isolated Pt adatom at a close-packed step edge of Au(100)
functional: transition-state theory on PBEsol with r2SCAN+rVV10's prefactor
remark: the same calculation in r2SCAN+rVV10 missed its lab check on barriers; the adatom is metastable, as it's lower once it enters or rearranges the surface
hop frequency per pathway along the bottom of the step at 25 °C: 2.3 s⁻¹
hop frequency per pathway along the bottom of the step at 100 °C: 630 s⁻¹
hop frequency per pathway along the bottom of the step at 250 °C: 380000 s⁻¹
hop frequency per pathway along the bottom of the step at 400 °C: 1.3e+07 s⁻¹

a single Mg adatom at a B step (with a triangular microfacet) of Ti(0001)
functional: transition-state theory on r2SCAN+rVV10 with PBEsol's prefactor
remark: this method missed its lab check on barriers; only a scale, as the barrier is under 3 kT
hop frequency per pathway along the bottom of the step at 400 °C: 2e+11 s⁻¹

a single Mn adatom at an A step (with a square microfacet) of Ru(0001)
functional: transition-state theory on r2SCAN+rVV10 with PBEsol's prefactor
remark: this method missed its lab check on barriers; the slab's magnetism may be an artefact
hop frequency per pathway along the bottom of the step at 25 °C: 41000 s⁻¹
hop frequency per pathway along the bottom of the step at 100 °C: 1.7e+06 s⁻¹
hop frequency per pathway along the bottom of the step at 250 °C: 1.2e+08 s⁻¹
hop frequency per pathway along the bottom of the step at 400 °C: 1.2e+09 s⁻¹

isolated Nb adatom at a close-packed step edge of Rh(100)
functional: transition-state theory on r2SCAN+rVV10 with PBEsol's prefactor
remark: this method missed its lab check on barriers; the program warned about an electronic state; the slab's magnetism may be an artefact
hop frequency per pathway along the bottom of the step at 25 °C: 0.026 s⁻¹
hop frequency per pathway along the bottom of the step at 100 °C: 19 s⁻¹
hop frequency per pathway along the bottom of the step at 250 °C: 36000 s⁻¹
hop frequency per pathway along the bottom of the step at 400 °C: 2.3e+06 s⁻¹